ZrIrCu (space group Cmcm), (100) surface, 4.2 Å film | r2SCAN | surface energy 2.11 J/m^2
tetragonal Mg5Zn4 (space group I4/mmm, no. 139), (100) facet, d_slab = 8.7 Å | HSEsol | work function 3.47 eV
tetragonal Ca3LaY4C16 (space group I4mm, no. 107) | PBEsol | electronic density of states near the Fermi level (within about 0.4 eV) 0.208 states/eV per atom | LaYC4–CaYC4 mixing energy (P4/nmm endmembers as reference) 1.970 meV atom⁻¹
trigonal TiNbWN3 (space group P3m1, no. 156) | PBEsol | electronic density of states near the Fermi level (within about 0.4 eV) 0.296 states/eV per atom
orthorhombic Ti3Sn (space group Cmcm, no. 63), (010) facet, d_slab = 10.4 Å | r2SCAN+D3(BJ) | surface energy 2.06 J/m^2
monoclinic Ni2Fe2CoPd2 (space group Pm, no. 6) | HSE06 | electronic density of states near the Fermi level (within about 0.4 eV) 0.395 states/eV per atom | spin polarization near the Fermi level -44.51 % | maximum site-projected spin moment 3.323 μ_B
RhPCl2 (space group P3m1), sheet, 1 layer | PET-OMat-S+D3(BJ) (machine-learned potential) | cleaving energy 0.23 J/m^2
austenite (iron), point defect Ag_Fe, 1-in-27 replacement | r2SCAN | electronic density of states near the Fermi level (within about 0.4 eV) 0.866 states/eV per atom | spin polarization near the Fermi level -68.48 % | net magnetic moment of the simulation cell (spin only) 73.97 μ_B | maximum site-projected spin moment 2.959 μ_B
tetragonal MnCo2Al3 (space group P4/mmm, no. 123), (110) facet, d_slab = 6.0 Å | r2SCAN | net magnetic moment μ 0.77 μB per atom
V4Ru3Co (space group P4/mmm), Fe substituting for Ru (8-fold site), 1 in 12 | PET-OMat-S (machine-learned potential) | substitutional energy 0.14 eV
triclinic Cd5Hg2Se7 (space group P1, no. 1), neutral point defect Va_Hg (site 1 of 2), pure-element reservoirs, 28-atom supercell | r2SCAN | defect formation energy 2.63 eV
triclinic TeI4 (tellurium tetraiodide) (space group P-1, no. 2), point defect Se_I (1-fold site), 1-in-24 replacement | PET-OMat-S+D3(BJ) (machine-learned potential) | substitutional energy 1.44 eV
VMo2TaS8 (space group Pmm2), W substituting for Mo (site 2 of 2), 1 in 4 | PBEsol+DMFT | largest local d moment surviving at long times in the paramagnet 0.300 μ_B | largest instantaneous d-shell magnetic moment 1.799 μ_B
CaF2-type cobalt disilicide, point defect Pd_Si, 1-in-32 replacement | PBEsol (remark: doubtful) | substitutional energy 1.47 eV
tetragonal Ru2NiAl3 (space group P4/mmm, no. 123), (110) facet, d_slab = 4.2 Å | MGGAC | electronic density of states near the Fermi level (within about 0.2 eV) 0.738 states/eV per atom
ZrS2Br2, sheet | r2SCAN | CBM depth below vacuum 4.56 eV
monoclinic NaYCoWO6 (space group P2_1, no. 4), neutral point defect Y_W, supercell size: 40 atoms | r2SCAN | average nearest-neighbor outward relaxation at the defect site 0.265 Å | largest atomic shift in the host crystal 0.401 Å
NbNi3, (0001)-oriented slab, around 13 angstroms thick, outermost niobium swapped out for tantalum | PBEsol | electronic density of states near the Fermi level (within about 0.2 eV) 0.498 states/eV per atom
tetragonal La2SnO (space group P4/nmm, no. 129) | SevenNet-0 (machine-learned potential) | ΔEf -1.94 eV/atom
monoclinic BaHBrCl (space group Pm, no. 6) | PBEsol | VRH shear modulus G 10.03 GPa | modulus of elasticity (Hill average) 27.13 GPa | maximum zone-centre phonon frequency ω_max of the modelled cell 4115 cm⁻¹ | BaHBr2–BaHCl2 mixing energy (P2/m endmembers as reference) 12.05 meV atom⁻¹ | νH 0.352 | speed of sound (longitudinal, polycrystalline) 3.283 km/s
orthorhombic AgInTe2 (silver indium telluride) (space group Pna2_1, no. 33), point defect Pb_In, 1-in-8 replacement | TM | theoretical largest spacing between adjacent energy levels near the Fermi level 0.363 eV | theoretical highest occupied to lowest unoccupied eigenvalue gap 0.000 eV; vs experiment: undoped AgInTe2 (chalcopyrite, I-42d): band gap 0.97 eV (300 K)
Fe4IrAl5, (110)-oriented slab, approximately 8 Å thick | LDA | work function 4.74 eV
monoclinic Ga2AlAs3 (space group C2, no. 5), (100) facet, d_slab = 6.0 Å | PET-OMAD-S+D3(BJ) (machine-learned potential) | surface energy 1.02 J/m^2
hexagonal Co3Ni (space group P6_3/mmc, no. 194), (10-10) facet, d_slab = 8.5 Å | vdW-DF-cx | net magnetic moment μ 1.43 μB per atom
MgIr2O6 (space group P42/mnm), neutral Mg vacancy, 36-atom cell, from the pure elements | HSE06 (remark: doubtful: it includes the strain energy of another functional's geometry) | defect formation energy 8.05 eV
InAl3P4 (space group P-4m2), neutral In-on-Al antisite (site 1 of 4), 32-atom cell | LDA | theoretical largest spacing between adjacent energy levels near the Fermi level 1.240 eV | theoretical highest occupied to lowest unoccupied eigenvalue gap 1.240 eV
monoclinic NbRh (space group P2/m, no. 10), (001) facet, d_slab = 4.5 Å | r2SCAN | work function 4.51 eV
Ti4VPd3 (space group P4/mmm), (110) surface, 8.1 Å film | HSE06 | work function 4.14 eV
tetragonal Fe3Co2 (space group P4/mmm, no. 123) | PBEsol | ΔEf -0.03 eV/atom
SrCuS2 (space group Cmcm), (001) surface, 6.8 Å film | PBEsol | electronic density of states near the Fermi level (within about 0.2 eV) 0.855 states/eV per atom
rhombohedral Zr3NbO (space group R-3m, no. 166), point defect N_O, 1-in-7 replacement | PBEsol | electronic density of states near the Fermi level (within about 0.4 eV) 0.824 states/eV per atom
TiTaSi, (100)-oriented slab, ≈11-Å-thick layer, indices in the ordered crystal's lattice basis | rev-vdW-DF2 | electronic density of states near the Fermi level (within about 0.2 eV) 0.817 states/eV per atom